Relaxed structures from a DFT study of an O vacancy near the interface of monoclinic ZrO2(001) on amorphous SiO2

They can include metastable forms and reference structures, such as a clean host or a free molecule. Learned potentials proposed many of the starting structures, and made any amorphous part.

A periodic cell (O355Si78Zr100, charge +1, net moment 1 μB), relaxed in HSE06:
533
Lattice="11.6852 11.6515 0 -11.4247 11.6515 0 0 0 26.6745" pbc="T T T"
O -0.944 1.847 0.137
O 0.553 4.126 0.086
O 2.898 8.711 0.13
O 8.099 8.835 0.112
O -3.515 8.933 0.134
O -8.061 11.424 0.107
O 3.45 11.432 0.083
O 3.018 20.358 0.143
O 1.186 6.815 0.232
O -0.842 13.582 0.206
O 0.757 15.812 0.172
O 1.3 18.444 0.222
O 6.339 15.848 0.345
O -5.179 15.839 0.368
O 0.601 9.391 0.529
O -8.614 13.954 0.543
O -1.68 16.948 0.518
O 0.719 21.022 0.529
O -1.828 5.358 0.554
O 7.639 11.946 0.622
O 2.929 13.958 0.575
Zr -5.788 11.496 0.683
Zr 5.763 11.493 0.653
O -3.904 11.935 0.668
O -6.049 7.09 0.804
O 5.479 7.096 0.825
Zr 3.553 6.831 1.028
Zr -1.455 9.086 1.004
Zr 3.73 18.499 1.024
Zr -1.321 20.769 1.032
Zr 0.809 2.257 1.269
Zr -3.735 4.529 1.267
Zr 0.941 13.884 1.33
Zr -3.609 16.138 1.335
Zr 9.322 12.464 1.423
Zr -6.655 14.86 1.435
Zr 4.906 14.872 1.436
Zr -2.227 12.437 1.47
Zr 0.141 5.643 1.613
Zr -9.11 10.193 1.592
Zr 2.44 10.182 1.585
Zr -4.663 8.069 1.706
Zr 6.87 8.064 1.708
Zr 0.311 17.315 1.696
O 3.687 4.929 1.81
O -10.206 11.977 1.816
O 1.337 11.969 1.821
O 8.515 14.37 1.833
O 3.799 16.598 1.81
O -5.634 9.819 1.915
O 5.937 9.837 1.905
O -3.041 14.344 1.89
O -0.814 7.426 2.046
O -0.728 19.057 2.008
O 10.197 10.778 2.403
O -5.921 13.124 2.402
O 5.633 13.12 2.375
O -3.753 6.219 2.491
O -1.351 10.781 2.456
O -3.615 17.876 2.488
O 0.916 3.82 2.579
O -8.234 8.445 2.615
O 3.32 8.453 2.611
O 1.049 15.462 2.629
O -0.634 1.756 2.776
O 1.747 6.325 2.829
O -2.85 8.729 2.754
O 8.702 8.741 2.758
O -7.656 11.048 2.826
O 3.899 11.052 2.812
O -0.499 13.397 2.818
O -5.058 15.691 2.89
O 6.496 15.695 2.866
O 1.865 17.983 2.861
O -1.13 5.173 3.261
O 1.265 9.821 3.3
O -3.229 12.208 3.337
O 8.334 12.222 3.297
O -7.867 14.525 3.262
O 3.703 14.535 3.278
O -1.011 16.824 3.269
O 1.388 21.478 3.292
O -5.617 7.652 3.52
O 5.944 7.659 3.527
Zr 2.655 4.657 3.747
Zr 0.358 11.648 3.728
Zr -11.191 11.671 3.703
Zr 7.345 13.975 3.735
Zr -1.965 7.034 3.756
Zr -6.659 9.437 3.794
Zr 4.884 9.443 3.789
Zr -4.211 13.96 3.765
Zr 2.8 16.307 3.771
Zr -1.86 18.693 3.766
Zr -2.805 10.385 4.145
Zr 8.736 10.405 4.128
Zr -7.416 12.72 4.064
Zr 4.141 12.719 4.059
Zr -0.603 3.394 4.194
Zr -5.171 5.748 4.208
Zr 1.796 8.008 4.169
Zr -0.471 15.039 4.228
Zr -5.057 17.401 4.22
Zr 1.933 19.678 4.181
O -2.615 3.06 4.544
O 4.372 5.427 4.524
O -4.826 10.104 4.509
O 6.723 10.115 4.498
O -9.464 12.439 4.453
O 2.091 12.448 4.451
O 4.51 17.081 4.526
O -0.22 7.612 4.611
O -2.484 14.71 4.567
O -0.097 19.278 4.585
O 1.31 3.677 5.14
O -0.925 10.656 5.094
O 10.619 10.665 5.061
O -5.527 12.988 5.078
O 6.033 12.995 5.056
O -3.274 5.992 5.152
O -7.882 8.338 5.204
O 3.672 8.334 5.196
O 1.449 15.332 5.168
O -3.149 17.646 5.153
O -0.291 1.484 5.381
O 2.105 6.124 5.45
O -2.497 8.45 5.42
O -7.111 10.812 5.393
O 4.438 10.814 5.385
O -0.158 13.134 5.404
O -4.745 15.458 5.445
O 6.812 15.46 5.43
O -2.375 20.103 5.416
O 2.242 17.781 5.457
O -7.804 13.732 5.936
O 3.757 13.722 5.941
O 1.507 20.717 5.948
O -0.974 4.433 5.991
O 1.379 9.056 5.95
O -3.201 11.407 5.968
O 8.349 11.415 5.95
O -0.843 16.087 6.005
O -5.543 6.662 6.087
O 6.005 6.657 6.091
Zr 1.612 1.752 6.341
Zr 6.344 11.05 6.345
Zr -3 4.089 6.399
Zr 3.964 6.406 6.433
Zr -0.601 8.682 6.403
Zr -5.207 11.047 6.353
Zr 1.749 13.399 6.352
Zr -2.873 15.738 6.414
Zr 4.105 18.061 6.435
Zr -0.475 20.337 6.393
Zr 10.113 12.078 6.743
Zr 0.78 5.106 6.829
Zr -3.787 7.409 6.835
Zr -8.412 9.742 6.793
Zr 3.137 9.736 6.788
Zr -1.441 12.074 6.763
Zr -6.069 14.426 6.761
Zr 5.492 14.428 6.752
Zr 0.919 16.759 6.84
Zr -3.661 19.062 6.836
O 6.79 9.202 7.145
O -9.377 11.545 7.086
O 2.172 11.539 7.086
O 4.417 4.577 7.193
O -4.761 9.2 7.155
O -2.364 13.914 7.194
O 9.192 13.915 7.182
O 4.549 16.228 7.189
O -0.13 6.912 7.287
O -0.003 18.568 7.276
O -0.597 10.368 7.687
O -5.181 12.718 7.7
O 6.375 12.719 7.688
O -0.468 22.023 7.667
O 1.653 3.392 7.754
O -2.923 5.71 7.811
O -7.525 8.033 7.811
O 4.027 8.031 7.806
O 1.788 15.041 7.767
O -2.794 17.365 7.813
O 0.119 1.291 7.997
O -6.711 10.597 7.981
O 4.842 10.598 7.974
O 0.253 12.94 8.011
O -4.33 15.3 8.048
O 7.226 15.299 8.039
O 2.483 5.957 8.083
O -2.105 8.25 8.089
O 2.616 17.609 8.085
O -1.978 19.905 8.079
O 2.019 9.377 8.543
O 9.014 11.738 8.548
O 2.149 21.032 8.539
O -2.539 11.738 8.565
O -7.124 14.105 8.578
O 4.439 14.107 8.577
O -0.321 4.745 8.662
O -4.839 7.092 8.728
O 6.714 7.095 8.727
O -0.184 16.401 8.668
Zr -10.447 11.21 8.931
Zr 1.107 11.206 8.94
Zr 3.351 4.246 9.03
Zr -5.828 8.882 9.001
Zr 5.72 8.883 8.995
Zr -3.443 13.545 8.965
Zr 8.115 13.546 8.954
Zr 3.486 15.896 9.03
Zr -1.234 6.569 9.133
Zr -1.105 18.224 9.129
Zr -6.687 12.261 9.33
Zr 4.867 12.262 9.323
Zr 0.157 2.925 9.422
Zr -2.1 9.921 9.402
Zr 9.452 9.925 9.389
Zr 0.291 14.577 9.43
Zr -4.395 5.255 9.481
Zr 2.512 7.623 9.496
Zr -4.267 16.909 9.485
Zr 2.646 19.278 9.495
O -8.693 11.901 9.713
O 2.862 11.906 9.71
O -4.092 9.605 9.785
O 7.46 9.608 9.773
O -1.836 2.443 9.934
O -1.705 14.097 9.938
O -6.279 16.58 9.917
O 5.278 16.582 9.915
O 0.539 7.159 9.972
O 0.671 18.819 9.963
O -0.221 10.228 10.243
O -0.094 21.882 10.229
O -4.795 12.511 10.3
O 6.76 12.512 10.289
O 2.023 3.212 10.351
O -2.536 5.424 10.45
O -7.109 7.81 10.432
O 4.444 7.81 10.43
O 2.159 14.862 10.357
O -2.406 17.077 10.446
O 0.48 0.995 10.606
O -6.355 10.307 10.569
O 5.197 10.306 10.562
O 0.611 12.646 10.616
O -4.018 14.969 10.584
O 7.539 14.968 10.579
O 2.868 5.639 10.681
O 3 17.291 10.678
O -1.769 7.967 10.792
O -1.64 19.622 10.781
O 2.124 8.915 11.147
O -7.075 13.291 11.108
O 4.482 13.285 11.107
O 2.257 20.575 11.142
O -2.517 11.043 11.191
O 9.037 11.047 11.176
O -0.222 3.909 11.3
O -0.089 15.56 11.301
Zr -2.268 3.656 11.65
O -4.802 6.184 11.579
Zr -9.087 12.867 11.587
Zr 2.47 12.864 11.59
Zr -2.138 15.308 11.649
O -4.673 17.837 11.578
Zr 4.749 5.966 11.683
Zr -4.43 10.542 11.671
Zr 7.123 10.544 11.658
Zr 4.881 17.622 11.681
Zr 0.114 8.317 11.77
Zr -5.251 13.874 11.839
Zr 6.305 13.875 11.83
Zr 0.246 19.975 11.758
Zr -7.68 9.548 11.941
Zr 3.876 9.54 11.937
Zr -0.721 11.63 11.895
Zr 10.831 11.634 11.883
Zr 1.564 4.631 12.081
Zr 1.704 16.281 12.076
O -3.959 8.834 12.433
O 7.595 8.837 12.421
O -8.506 11.235 12.38
O 3.047 11.226 12.373
Zr -3.081 7.096 12.46
O -6.388 15.529 12.549
O 5.166 15.526 12.541
Zr -2.951 18.753 12.455
O 1.474 6.932 12.615
O 1.606 18.593 12.607
O -0.473 9.912 12.741
O -0.344 21.57 12.731
O 2.568 2.917 12.905
O -4.177 12.345 12.935
O 7.376 12.342 12.926
O -1.733 13.303 12.887
O 9.819 13.303 12.88
O 2.701 14.565 12.909
O -7.539 7.784 13.043
O 4.016 7.776 13.043
O -6.059 10.617 13.14
O 5.499 10.611 13.129
O -3.751 14.747 13.092
O 7.8 14.743 13.089
O -1.994 16.635 13.143
O -2.122 4.971 13.154
O -0.991 7.112 13.247
O -10.743 12.274 13.218
O 0.816 12.268 13.227
O -0.858 18.773 13.23
O 3.306 5.449 13.317
O 3.437 17.108 13.312
Si 2.732 6.939 13.627
O 4.926 13.256 13.648
Si -7.397 14.772 13.596
Si 4.164 14.767 13.592
Si 2.861 18.598 13.622
O 0.472 4.828 13.686
O -6.632 13.261 13.65
Si -3.135 13.375 13.707
Si 8.417 13.37 13.701
O 0.605 16.486 13.674
Si -0.884 5.623 13.994
Si -0.749 17.284 13.973
O 1.594 9.873 14.31
Si -6.377 11.717 14.284
Si 5.183 11.708 14.275
O 1.721 21.536 14.306
O -3.412 6.993 14.437
O -3.273 18.664 14.436
Si -10.738 11.344 14.528
Si 0.822 11.334 14.535
O 2.312 7.457 15.104
O -0.681 11.056 15.123
O 10.869 11.066 15.118
O -7.628 11.167 15.102
O 3.929 11.152 15.085
O -7.482 15.218 15.101
O 4.093 15.226 15.093
O 2.437 19.118 15.099
O 8.33 13.343 15.324
O -3.226 13.355 15.331
O -5.288 11.919 15.445
O 6.269 11.903 15.439
O -1.038 5.417 15.596
Si 1.641 8.854 15.585
O -0.907 17.079 15.57
Si 1.764 20.514 15.579
O -2.47 9.125 15.66
O 9.076 9.149 15.67
O -9.929 12.01 15.783
O 1.635 11.997 15.789
Si -3.243 7.699 15.864
Si -3.104 19.364 15.867
O 0.23 20.373 16.046
O 0.109 8.715 16.057
Si -1.092 9.819 16.099
Si -0.963 21.484 16.1
Si -8.639 11.196 16.343
Si 2.931 11.182 16.336
Si 7.028 13.034 16.292
Si -4.532 13.052 16.296
O -4.695 7.928 16.509
O 6.869 7.926 16.522
O -5.428 14.401 16.525
O 6.131 14.381 16.526
Si -6.824 15.246 16.562
Si 4.743 15.238 16.557
O 2.522 9.645 16.701
O -9.047 9.655 16.7
O 4.743 5.163 16.906
O 4.898 16.802 16.911
O -2.466 6.874 17.049
O -2.304 18.546 17.043
Si -1.217 5.858 17.14
Si -1.061 17.52 17.11
O -7.927 14.594 17.534
O 3.627 14.586 17.515
O -1.222 10.393 17.586
O 10.352 10.401 17.591
O -8.018 11.946 17.615
O 3.575 11.935 17.597
O 0.293 18.245 17.618
O 0.119 6.607 17.656
O -6.919 7.739 17.7
O 4.631 7.741 17.703
O -4.206 12.416 17.744
O 7.359 12.393 17.737
Si -5.422 8.373 17.862
Si 6.134 8.357 17.875
Si 4.182 6.207 18.017
O 6.355 9.946 18.01
O -5.199 9.964 17.964
Si 4.348 17.85 18.023
O 2.596 6.113 18.214
O -1.279 16.319 18.217
O 2.764 17.739 18.233
O -1.44 4.676 18.27
Si -8.352 13.32 18.411
Si 3.218 13.304 18.39
O 1.648 13.283 18.731
O 1.503 1.68 18.76
Si -4.479 11.169 18.771
Si 7.087 11.165 18.785
Si 1.319 18.083 18.846
Si 1.162 6.437 18.868
Si -1.425 10.692 19.143
Si 10.144 10.696 19.15
O 6.682 7.706 19.269
O -4.87 7.757 19.27
O 4.913 5.741 19.378
O -3.028 10.798 19.413
O 8.54 10.791 19.42
O 5.11 17.397 19.371
O -0.628 12.045 19.508
O 10.929 12.054 19.517
O 1.251 7.783 19.739
O -7.426 13.373 19.716
O 4.137 13.376 19.699
Si -0.611 16.029 19.693
O 1.396 19.44 19.701
Si -0.767 4.395 19.752
O 0.617 5.239 19.81
O 0.757 16.894 19.789
Si 0.383 1.47 19.914
O -5.547 11.5 19.936
Si 0.528 13.099 19.886
O -0.746 9.51 20.024
O 6.038 11.531 19.958
O -0.242 14.502 20.014
O -0.601 21.163 20.031
O -0.408 2.86 20.064
Si 6.15 6.445 20.122
Si -5.389 6.506 20.146
O -4.067 17.046 20.289
O -4.157 5.51 20.394
O -9.728 10.192 20.518
O 1.818 10.194 20.521
Si 0.692 9.016 20.59
Si 0.842 20.658 20.575
Si -6.588 12.443 20.725
Si 4.973 12.464 20.725
O -1.614 16.454 20.892
O -1.744 4.843 20.968
O 1.319 12.632 21.245
O -10.242 12.628 21.26
Si -3.082 16.634 21.495
Si -3.203 5.035 21.605
O 5.564 6.84 21.59
O -6.046 6.917 21.582
Si -9.335 11.317 21.631
Si 2.226 11.321 21.625
O -7.734 11.636 21.579
O 3.827 11.644 21.567
O -5.609 13.395 21.576
O 5.912 13.445 21.588
O -6.176 15.882 22.1
O 5.364 15.956 22.083
O 0.691 20.22 22.136
O 0.516 8.617 22.156
O -3.661 15.253 22.174
O 7.869 15.28 22.203
Si -5.163 14.665 22.436
Si 6.355 14.726 22.437
O -3.062 17.88 22.564
Si 5.125 5.736 22.688
O -3.213 6.208 22.749
Si 5.202 17.457 22.672
O -9.785 10.685 23.08
O 1.787 10.705 23.082
O 3.699 17.581 23.209
O 3.651 5.901 23.265
Si 0.785 9.469 23.502
Si 0.927 21.075 23.487
O -5.259 17.513 23.929
Si -3.85 18.27 23.929
O -5.509 5.956 23.956
O -5.336 14.141 23.969
O 6.141 14.227 23.973
Si -4.076 6.672 24.056
O -0.603 10.039 24.081
O -0.493 21.577 24.05
O 7.332 8.158 24.327
O -4.288 8.25 24.32
O 10.366 12.363 24.433
O -0.189 3.008 24.511
O 1.749 4.719 24.456
O -1.232 12.47 24.484
O 1.726 16.617 24.453
O -3.131 10.516 24.589
O 8.417 10.45 24.557
O -0.206 14.844 24.618
Si 3.325 16.942 24.648
Si 3.263 5.203 24.68
O 1.353 8.513 24.677
O -7.86 13.11 24.68
O 3.635 13.124 24.67
O 1.507 20.136 24.674
O -0.732 5.533 24.85
Si -1.624 10.94 24.92
Si 9.932 10.861 24.877
Si -6.579 14.102 24.983
Si 4.892 14.148 24.97
O -7.23 15.57 25.038
O 4.144 15.583 24.991
O -2.938 17.57 25.095
Si 0.362 4.393 25.151
Si -0.342 1.63 25.294
Si 0.492 16.128 25.299
O -3.31 6.078 25.362
Si 7.438 9.427 25.354
Si -4.144 9.5 25.36
Si -0.279 13.395 25.355
O -10.268 12.731 25.75
O 6.102 10.203 25.797
O -5.482 10.288 25.778
O 1.24 12.867 25.754
O 3.604 17.935 25.829
O 3.475 6.225 25.857
Si -1.772 6.257 25.852
Si -1.603 17.894 25.894
O -1.093 19.367 25.983
O -1.328 7.77 26.095
Si -8.634 12.755 26.063
Si 2.888 12.784 26.072
Si 1.4 8.297 26.274
Si 1.528 19.934 26.276
O -6.152 13.509 26.448
O 5.346 13.535 26.421
O 10.053 10.841 26.497
O -1.478 10.902 26.538
